First-principles data

| compound | space group | method | result |
|---|---|---|---|
| Hf4NiRu3 | Pmmm | r²SCAN | d_NN(Hf–Ni) 2.77 angstrom; d_NN(Hf–Ru) 2.78 angstrom |
| CuAuSn6 | C2/m | r²SCAN | d_NN(Cu–Sn) 2.60 angstrom; d_NN(Au–Sn) 2.72 angstrom |
| La2Pt4SnSb3 | P-4m2 | r²SCAN | d_NN(Pt–Sb) 2.60 angstrom; d_NN(Pt–Sn) 2.68 angstrom; d_NN(La–Pt) 3.42 angstrom |
| Sc3CuAu2In3 | P-62m | r²SCAN | d_NN(Cu–In) 2.65 angstrom; d_NN(Au–In) 2.84 angstrom; d_NN(Sc–Au) 2.92 angstrom |
| NH4PbCl3 | R3 | r²SCAN | d_NN(N–H) 1.02 angstrom; d_NN(H–Cl) 2.26 angstrom; d_NN(Pb–Cl) 2.84 angstrom |
| Ba2AgAu3Ge4 | P-4m2 | r²SCAN | d_NN(Au–Ge) 2.65 angstrom; d_NN(Ag–Ge) 2.69 angstrom; d_NN(Ba–Ge) 3.51 angstrom |
| Sr2Au4Ge3Bi | P-4m2 | r²SCAN | d_NN(Au–Ge) 2.49 angstrom; d_NN(Au–Bi) 2.88 angstrom; d_NN(Sr–Au) 3.45 angstrom |
| Cs2Pu3O6 | C2/m | r²SCAN | d_NN(Pu–O) 2.29 angstrom; d_NN(Cs–O) 3.14 angstrom |
| K3Mg2USe6 | C2/m | r²SCAN+rVV10 | d_NN(U–Se) 2.77 angstrom; d_NN(Mg–Se) 2.78 angstrom; d_NN(K–Se) 3.25 angstrom |
| Pt5In2S6 | P21/c | r²SCAN | d_NN(Pt–S) 2.30 angstrom; d_NN(Pt–In) 2.96 angstrom |
| FeNi5Zn2 | I4/mmm | r²SCAN | d_NN(Fe–Ni) 2.46 angstrom; nearest-neighbour spacing d(Ni–Ni) 2.46 angstrom; d_NN(Ni–Zn) 2.52 angstrom |
| Tl2UPuSe4 | P2/m | r²SCAN+rVV10 | d_NN(U–Se) 2.93 angstrom; d_NN(Pu–Se) 2.94 angstrom; d_NN(Tl–Se) 3.31 angstrom |
| ordered BaPd2In1.5Ga0.5 | P-4m2 | r²SCAN | d_NN(Pd–Ga) 2.68 angstrom; d_NN(Pd–In) 2.68 angstrom; d_NN(Ba–Pd) 3.48 angstrom |
| Mg8Cu2Ag | C2/m | r²SCAN | nearest-neighbour spacing d(Cu–Cu) 2.44 angstrom; d_NN(Mg–Cu) 2.67 angstrom; d_NN(Mg–Ag) 2.93 angstrom |
| V6MnNi | Pm-3 | r²SCAN | nearest-neighbour spacing d(V–V) 2.32 angstrom; d_NN(V–Mn) 2.60 angstrom; d_NN(V–Ni) 2.61 angstrom |
| Fe2Pt3 | Fdd2 | r²SCAN | d_NN(Fe–Pt) 2.56 angstrom |
| CsI7Br12 | P-1 | r²SCAN+rVV10 | d_NN(I–Br) 2.57 angstrom; d_NN(Cs–Br) 3.67 angstrom |
| PbMnF4 | C2/c | r²SCAN+U | d_NN(Mn–F) 2.09 angstrom; d_NN(Pb–F) 2.33 angstrom |
| ordered Ba0.25Sr0.25Ca0.5Se | P2/m | r²SCAN+rVV10 | d_NN(Ca–Se) 2.98 angstrom; d_NN(Sr–Se) 3.14 angstrom; d_NN(Ba–Se) 3.20 angstrom |
| Tl2HgPdF6 | Fm-3m | r²SCAN | d_NN(Pd–F) 2.14 angstrom; d_NN(Hg–F) 2.27 angstrom; d_NN(Tl–F) 3.12 angstrom |
| RbH2Cl | Pmmn | r²SCAN+rVV10 | nearest-neighbour spacing d(H–H) 0.75 angstrom; d_NN(H–Cl) 2.97 angstrom; d_NN(Rb–H) 3.18 angstrom |
| HfZr2Pt | Imm2 | r²SCAN | d_NN(Hf–Pt) 2.87 angstrom; d_NN(Zr–Pt) 2.92 angstrom |
| La8S | P-62m | r²SCAN | d_NN(La–S) 3.02 angstrom; nearest-neighbour spacing d(La–La) 3.57 angstrom |
| CuN4O10 | P21/m | r²SCAN+U+rVV10 | d_NN(N–O) 1.09 angstrom; d_NN(Cu–O) 1.96 angstrom |
| Ti2Co7 | Fmmm | r²SCAN | nearest-neighbour spacing d(Co–Co) 2.22 angstrom; d_NN(Ti–Co) 2.56 angstrom |
| Nb2Ni3Ir3 | Pmmm | r²SCAN | d_NN(Ni–Ir) 2.62 angstrom; d_NN(Nb–Ni) 2.64 angstrom |
| Cs7Np3O6Cl12 | I-43d | r²SCAN+U | d_NN(Np–O) 1.77 angstrom; d_NN(Np–Cl) 2.70 angstrom; d_NN(Cs–O) 3.19 angstrom; d_NN(Cs–Cl) 3.54 angstrom |
| Ti6Rh7Ga16 | Fm-3m | r²SCAN | d_NN(Rh–Ga) 2.49 angstrom; d_NN(Ti–Ga) 2.61 angstrom |
| LaCoN3 | P-1 | r²SCAN | nearest-neighbour spacing d(N–N) 1.19 angstrom; d_NN(Co–N) 1.67 angstrom; d_NN(La–N) 2.47 angstrom |
| Ca2MgPt4Si3 | P-4m2 | r²SCAN | d_NN(Pt–Si) 2.36 angstrom; d_NN(Mg–Pt) 2.55 angstrom; d_NN(Ca–Pt) 3.17 angstrom |
| LaY2Mg2 | Cmcm | r²SCAN | d_NN(Y–Mg) 3.27 angstrom; d_NN(La–Mg) 3.40 angstrom |
| LaYMg2 | P4/mmm | r²SCAN | d_NN(La–Mg) 3.37 angstrom; d_NN(Y–Mg) 3.37 angstrom |